First-principles data

reconstructed a-Al2O3 surface with OH, where F has displaced OH at 5.4 per square nanometre, recoil ejection of AlF from the surface, single trajectory, 12.31 eV kick to the whole AlF group along the outward normal (2 Al-O and 2 Al-F surface bonds, Al 1.39 Å below the topmost atom), 1.11 nm² cell at 0 K, fragment taken as the kicked atoms with the ligands they carried, less any lost on the way by r2SCAN molecular dynamics (remark: a learned potential made the glass) → total on-site magnetic moment of the departing fragment's atoms at 7.52 fs 0.00 μ_B, total on-site magnetic moment of the departing fragment's atoms at 15.11 fs 0.00 μ_B, total on-site magnetic moment of the departing fragment's atoms at 24 fs 0.00 μ_B, total on-site magnetic moment of the departing fragment's atoms at 35.63 fs 0.00 μ_B, total on-site magnetic moment of the departing fragment's atoms at 51.49 fs 0.00 μ_B, total on-site magnetic moment of the departing fragment's atoms at 73.99 fs 0.00 μ_B
initially bare amorphous HfO2, then modified (O replaced by 2 F: 2.5 per nm²), recoil ejection of HfF from the surface, kick along the outward normal to the group HfF as a whole with ligands that it shared with its neighbours, which has 3 Hf-O, 3 Hf-F and 1 F-Hf bonds to the surface and whose Hf lies 2.83 Å below the highest atom, 1.19 nm² cell at 0 K, one trajectory after a recoil of 17.96 eV, the departing fragment being the kicked atoms with any ligands that hung on them, less any that have broken away by r2SCAN molecular dynamics (remark: may be off, as the trajectory didn't conserve energy well; a learned potential made the glass) → total on-site magnetic moment of the departing fragment's atoms at 14.07 fs 0.00 μ_B, total on-site magnetic moment of the departing fragment's atoms at 26.33 fs 0.00 μ_B, total on-site magnetic moment of the departing fragment's atoms at 42.69 fs 0.00 μ_B, total on-site magnetic moment of the departing fragment's atoms at 63.1 fs 0.00 μ_B, total on-site magnetic moment of the departing fragment's atoms at 87.46 fs 0.00 μ_B, total on-site magnetic moment of the departing fragment's atoms at 115.94 fs 0.00 μ_B
AlN(0001) carrying 3 F per 4 outermost Al, recoil ejection of AlF from the surface, one trajectory at a recoil energy of 13.7 eV, collective outward-normal kick to AlF including bridging ligands, 3 Al-N and 1 F-Al surface bonds, Al 1.81 Å below the highest atom, 1.00 nm² cell, 0 K, departing species defined as the kicked atoms and any ligands hanging on them, excluding any that split off by r2SCAN molecular dynamics → total on-site magnetic moment of the departing fragment's atoms at 104.63 fs 0.25 μ_B, total on-site magnetic moment of the departing fragment's atoms at 127.31 fs 0.31 μ_B, total on-site magnetic moment of the departing fragment's atoms at 163.78 fs 0.25 μ_B
amorphous Si2N2O terminated by 1.7 NH2, 3.4 OH and 3.4 NH per nm², recoil ejection of Si(OH) from the surface, single trajectory, 21.47 eV kick to the whole Si(OH) group along the outward normal (1 Si-O and 2 Si-N surface bonds, Si 2.26 Å below the topmost atom), 1.18 nm² cell at 0 K, fragment taken as the kicked atoms with the ligands they carried, less any lost on the way by r2SCAN molecular dynamics (remark: a learned potential made the glass) → total on-site magnetic moment of the departing fragment's atoms at 67.68 fs 0.33 μ_B, total on-site magnetic moment of the departing fragment's atoms at 87.48 fs 0.37 μ_B, total on-site magnetic moment of the departing fragment's atoms at 105.2 fs 0.17 μ_B, total on-site magnetic moment of the departing fragment's atoms at 126.77 fs 0.28 μ_B
initially clean Al(110) surface with O at a coverage of 2.2 × 10¹⁴ cm⁻², recoil ejection of AlO from the surface, outward-normal kick to the whole AlO group incl. shared ligands, 6 Al-Al, 1 Al-O and 2 O-Al bonds to the surface, Al 1.29 Å below the highest atom, 0.90 nm² cell, 0 K, single trajectory at 8.59 eV recoil, departing fragment = kicked atoms plus ligands still attached, minus any that broke away by r2SCAN molecular dynamics → total on-site magnetic moment of the departing fragment's atoms at 108.7 fs 0.08 μ_B, total on-site magnetic moment of the departing fragment's atoms at 147.5 fs 0.11 μ_B, total on-site magnetic moment of the departing fragment's atoms at 150.5 fs 0.11 μ_B, total on-site magnetic moment of the departing fragment's atoms at 153.5 fs 0.12 μ_B, total on-site magnetic moment of the departing fragment's atoms at 156.5 fs 0.12 μ_B
initially bare wurtzite ZnO(10-10), then modified (O replaced by 2 F: 6.0 per nm²), recoil ejection of ZnF from the surface, kick along the outward normal to the group ZnF as a whole with ligands that it shared with its neighbours, which has 1 Zn-O, 2 Zn-F and 1 F-Zn bonds to the surface and whose Zn lies 0.75 Å below the highest atom, 1.34 nm² cell at 0 K, one trajectory after a recoil of 12.09 eV, the departing fragment being the kicked atoms with any ligands that hung on them, less any that have broken away by r2SCAN molecular dynamics (remark: may be off, as the trajectory didn't conserve energy well) → total on-site magnetic moment of the departing fragment's atoms at 95.9 fs 0.00 μ_B, total on-site magnetic moment of the departing fragment's atoms at 121.77 fs 0.00 μ_B, total on-site magnetic moment of the departing fragment's atoms at 156.18 fs 0.00 μ_B
reconstructed a-InGaZnO4 surface with OH, where Cl has displaced OH at 3.4 per square nanometre, recoil ejection of Zn from the surface, kick along the outward normal to the Zn atom, which has 3 Zn-O and 1 Zn-Cl bonds to the surface and lies 1.79 Å below the highest atom, 1.16 nm² cell at 0 K, one trajectory after a recoil of 14.59 eV, the departing fragment being the kicked atoms with any ligands that hung on them, less any that have broken away by r2SCAN molecular dynamics (remark: a learned potential made the glass) → total on-site magnetic moment of the departing fragment's atoms at 192.41 fs 0.28 μ_B